Calculated properties

According to DFT (PBE), W2AlSi3 (P4mm, #99) has a formation energy of -0.29 eV per atom.
At the PET-OMAD-S+D3(BJ) (machine-learned potential) level, a 2D sheet of 2H-cadmium(II) iodide (1 layer) shows a formation energy of -0.77 eV per atom.
According to DFT (PBE), a sheet of CoSBr (Pmmn) (1 layer) (remark: doubtful: it includes the strain energy of another functional's geometry) has a formation energy of -0.45 eV per atom.
According to DFT (PBEsol), FeCoSi4 (R-3m, #166) (remark: doubtful: it includes the strain energy of another functional's geometry) has a formation energy of -0.46 eV per atom.
At the DFT (PBE) level, Pb2SnSTe2 (Cm) (remark: doubtful: it includes the strain energy of another functional's geometry) shows a formation energy of -0.37 eV per atom.
According to DFT (PBEsol), Hf3Nb5C8 (Amm2, #38) (remark: doubtful: it includes the strain energy of another functional's geometry) has a formation energy of -0.78 eV per atom.
According to PBE+D3(BJ), magnesium metagermanate (R32, #155) has a formation energy of -2.14 eV per atom. In the lab, MgGeO3 (phase not stated) shows a formation enthalpy of -1208.3 kJ/mol (298 K).
According to AM05, Al2InB3Sb5As (P1, #1) (remark: doubtful: it includes the strain energy of another functional's geometry) has a formation energy of 0.30 eV per atom.
At the vdW-DF-C09 level, BaZrAl4Si2Ge2 (P2/m) shows a formation energy of -0.26 eV per atom.
According to DFT-LDA, a 2D sheet of Sc2SeTe2 (R-3m, #166) (1 layer) (remark: doubtful: it includes the strain energy of another functional's geometry) has a formation energy of -1.31 eV per atom.
According to SevenNet-0 (machine-learned potential), ZrRuNiSi2 (I-4m2) has a formation energy of -0.81 eV per atom.
At the PET-OMat-S+D3(BJ) (machine-learned potential) level, ordered SnS0.5Se1.5 (Pc, #7) shows a formation energy of -0.42 eV per atom.
According to DFT (PBEsol), InGaAlSb3 (Imm2) has a formation energy of -0.09 eV per atom.
At the DFT-LDA level, Be6Te5Se (Cm, #8) shows a formation energy of -0.42 eV per atom.
At the SevenNet-l3i5+D3(BJ) (machine-learned potential) level, Y3Ga4AlN8 (C222) shows a formation energy of -0.87 eV per atom.
At the DFT (PBE) level, defect chalcopyrite cadmium indium selenide (I-4, #82) shows a formation energy of -0.58 eV per atom.
According to DFT (PBE), BeAl2Ni3 (P-3m1, #164) has a formation energy of -0.55 eV per atom.
According to r2SCAN meta-GGA, a 2D sheet of ordered Hf0.75Ti0.25S2 has a formation energy of -1.73 eV per atom.
According to SevenNet-0 (machine-learned potential), Sc3Cd2AgSn3 (Amm2, #38) has a formation energy of -0.43 eV per atom.
According to DFT (PBEsol), FeCoO2 (P4/mmm) (remark: not the ground state) has a formation energy of -0.75 eV per atom.
At the MACE-MPA-0 (machine-learned potential) level, Ta3NbO10 (P1) shows a formation energy of -2.95 eV per atom.
According to DFT (PBEsol), Fe5Co4Ni (P4/mmm) has a formation energy of 0.00 eV per atom.
According to PET-OMAD-S (machine-learned potential), a 2D sheet of Bi3Sb2AsSe3Te6 has a formation energy of -0.16 eV per atom.
At the PBE+D3 level, Cd3SSe2 (R3, #146) (remark: doubtful: it includes the strain energy of another functional's geometry) shows a formation energy of -0.66 eV per atom.
At the DFT (PBEsol) level, Li2AgPb (F-43m, #216) shows a formation energy of -0.29 eV per atom.
According to PBE+D3(BJ), a 2D sheet of ZnBi2Se4 (R-3m, #166) (1 layer) has a formation energy of -0.35 eV per atom.
According to SevenNet-l3i5 (machine-learned potential), TiNbRu4Al2 (R-3m, #166) has a formation energy of -0.73 eV per atom.
According to RPBE, WAu3 (Fm-3m) has a formation energy of 0.57 eV per atom.
According to DFT (PBE), MnFe2 (Fmmm, #69) has a formation energy of 0.06 eV per atom.
At the r2SCAN+rVV10 level, FeVO3 (R3c, #161) shows a formation energy of -2.16 eV per atom.
According to rev-vdW-DF2, a sheet of Sn3SiGeC3 (P3m1) (1 layer) has a formation energy of 0.47 eV per atom.
At the r2SCAN meta-GGA level, PtNiGe2 (P21/c) (remark: doubtful: it includes the strain energy of another functional's geometry) shows a formation energy of -0.36 eV per atom.